intermetallic PdPt$_{5}$Sn$_{8}$ [P2/m] | MACE-MPA-0 (machine-learned potential) | shear sound speed (polycrystalline): 1.582 km/s | Debye temperature from elastic constants: 189.9 K
Ir$_{4}$Ta$_{2}$ScYSbP$_{3}$ [Pm] | PET-OMAD-S (machine-learned potential) | shear sound speed (polycrystalline): 2.236 km/s | Debye temperature from elastic constants: 283.2 K
intermetallic Ta$_{2}$Ru$_{5}$Rh [Amm2] | MACE-MPA-0 (machine-learned potential) | shear sound speed (polycrystalline): 2.878 km/s | Debye temperature from elastic constants: 390.8 K
Hf2TiPt2NiAl3 [Amm2] | GGA-PBEsol | shear sound speed (polycrystalline): 2.636 km/s | Debye temperature from elastic constants: 347.8 K
Sn$_{3}$Ge$_{3}$Se$_{2}$S$_{2}$Te$_{2}$ [Cm] | PET-OMat-S (machine-learned potential) | shear sound speed (polycrystalline): 1.650 km/s | Debye temperature from elastic constants: 182.7 K
Ni$_{2}$Ru$_{2}$MoTaSi$_{6}$ [Cm] | MACE-MPA-0 (machine-learned potential) | shear sound speed (polycrystalline): 2.370 km/s | Debye temperature from elastic constants: 321.8 K
ScAl2In3N6 [P31m] | PET-MAD-S 1.6 (machine-learned potential) | shear sound speed (polycrystalline): 3.639 km/s | Debye temperature from elastic constants: 508.5 K
PtTi$_{2}$SiGe [Pmc2$_{1}$] | r²SCAN | shear sound speed (polycrystalline): 3.250 km/s | Debye temperature from elastic constants: 434.8 K
Y$_{3}$Ca$_{3}$AsP$_{2}$S$_{3}$ [Cm] | PET-MAD-S 1.6 (machine-learned potential) | shear sound speed (polycrystalline): 3.468 km/s | Debye temperature from elastic constants: 397.0 K
mercury zinc sulfide (HgZn$_{2}$S$_{3}$) [Fdd2] | GGA-PBEsol | shear sound speed (polycrystalline): 2.200 km/s | Debye temperature from elastic constants: 266.0 K
copper tantalum niobium antimonide (Cu$_{2}$Ta$_{3}$NbSb$_{6}$) [Fmm2] | PET-OMAD-S (machine-learned potential) | shear sound speed (polycrystalline): 2.619 km/s | Debye temperature from elastic constants: 323.7 K
Ni2AuZn [P4/mmm] | r²SCAN | shear sound speed (polycrystalline): 2.349 km/s | Debye temperature from elastic constants: 335.1 K
lithium silver iodide (Li$_{2}$AgI$_{3}$) [Cmc2$_{1}$] | GGA-PBEsol | shear sound speed (polycrystalline): 1.075 km/s | Debye temperature from elastic constants: 113.4 K
Lu2PdPtSi2 [Pc] | PET-MAD-S 1.6 (machine-learned potential) | shear sound speed (polycrystalline): 1.849 km/s | Debye temperature from elastic constants: 232.5 K
Ta2TiVFe2 [C2/m] | GGA-PBEsol | shear sound speed (polycrystalline): 2.772 km/s | Debye temperature from elastic constants: 385.4 K
Cu$_{4}$CaSbAs [Cmmm] | PET-OMat-S (machine-learned potential) | shear sound speed (polycrystalline): 1.863 km/s | Debye temperature from elastic constants: 242.4 K
intermetallic Hf$_{3}$ZrAu$_{4}$In$_{2}$ [Amm2] | r²SCAN | shear sound speed (polycrystalline): 2.136 km/s | Debye temperature from elastic constants: 262.1 K
tin lead oxide (Sn$_{3}$PbO$_{8}$) [Pm] | MACE-MPA-0 (machine-learned potential) (remark: doubtful: it relaxed to a cell whose proportions differ from the given one's by over 8%) | shear sound speed (polycrystalline): 2.318 km/s | Debye temperature from elastic constants: 324.1 K
Ga4AlP3Sb2 [Cm] | GGA-PBEsol | shear sound speed (polycrystalline): 2.995 km/s | Debye temperature from elastic constants: 347.2 K
CdMgTeSe [Cc] | HSE | shear sound speed (polycrystalline): 1.827 km/s | Debye temperature from elastic constants: 194.7 K
VCr3Rh20 [Fmm2] | SevenNet-0 (machine-learned potential) | shear sound speed (polycrystalline): 2.140 km/s | Debye temperature from elastic constants: 299.3 K
barium strontium calcium oxide (Ba$_{4}$SrCaO$_{6}$) [C2/m] | MACE-MPA-0 (machine-learned potential) | shear sound speed (polycrystalline): 2.723 km/s | Debye temperature from elastic constants: 333.1 K
TiSb$_{2}$P$_{2}$ [Amm2] | HSE | shear sound speed (polycrystalline): 2.357 km/s | Debye temperature from elastic constants: 284.9 K
palladium platinum silicide (Pd$_{3}$PtSi$_{4}$) [Pm] | r²SCAN | shear sound speed (polycrystalline): 2.906 km/s | Debye temperature from elastic constants: 393.6 K
intermetallic MnCr$_{3}$Pt$_{12}$ [Im$\bar{3}$m] | GGA-PBEsol | shear sound speed (polycrystalline): 2.389 km/s | Debye temperature from elastic constants: 327.3 K
intermetallic Pd$_{8}$Cd$_{3}$Ga [P1] | PET-OMat-S (machine-learned potential) | shear sound speed (polycrystalline): 1.724 km/s | Debye temperature from elastic constants: 228.1 K
lutetium scandium copper oxide (LuSc$_{2}$CuO$_{6}$) [P$\bar{1}$] | MACE-MPA-0+D3(BJ) (machine-learned potential) | shear sound speed (polycrystalline): 3.278 km/s | Debye temperature from elastic constants: 487.4 K
Ta$_{2}$MgSe$_{2}$S$_{2}$ [Pnnm] | SOGGA | shear sound speed (polycrystalline): 2.668 km/s | Debye temperature from elastic constants: 331.7 K
intermetallic YCo$_{3}$NiSn$_{6}$ [Cm] | MACE-MPA-0 (machine-learned potential) | shear sound speed (polycrystalline): 2.315 km/s | Debye temperature from elastic constants: 287.6 K
InAlZn$_{2}$Rh$_{2}$Ir$_{2}$ [P$\bar{4}$2m] | GGA-PBEsol | shear sound speed (polycrystalline): 2.746 km/s | Debye temperature from elastic constants: 378.5 K
K2Sb2STeSe2 [P1] | PET-OMat-S (machine-learned potential) | shear sound speed (polycrystalline): 1.369 km/s | Debye temperature from elastic constants: 137.4 K
Cd$_{4}$O$_{2}$SeS [I$\bar{4}$] | GGA-PBEsol | shear sound speed (polycrystalline): 1.614 km/s | Debye temperature from elastic constants: 198.3 K